{"formula": "tetragonal Cs2OsCl5Br", "sg": "I4mm", "case": "S incorporated on the Br sublattice (S_Br), 1/4 substitution", "xc": "r2SCAN", "a [angstrom]": 7.358, "unit-cell edge length c [angstrom]": 10.40, "mean dopant–nearest-neighbour distance [angstrom]": 2.180, "volume change per atom [%]": -0.011}